Computed values

DFT (r2SCAN) gives a random solid solution of Y₀.₂₅Gd₀.₇₅TaO₄ in No. 15 a mixing energy of 0.5 meV/atom, an interaction parameter of 0.017 eV per shared site and a net spin moment of 0.00 μB/atom.

r2SCAN+U predicts that a random alloy of Ni0.625Mg0.375MoO4 in P2/c has a mixing energy of 0.9 meV/atom and a net spin moment of 0.00 μB/atom.

DFT (r2SCAN) predicts that a random solid solution of Y₀.₃₃₃Gd₂.₆₆₇GaO₆ in No. 36 has a mixing energy of 0.7 meV/atom and a net spin moment of 0.00 μB/atom.

DFT (r2SCAN) predicts that a random solid solution of V₀.₂₅Mg₀.₇₅S in No. 225 has a mixing energy of 5.5 meV/atom, an interaction parameter of 0.059 eV per shared site and a net spin moment of 0.00 μB/atom.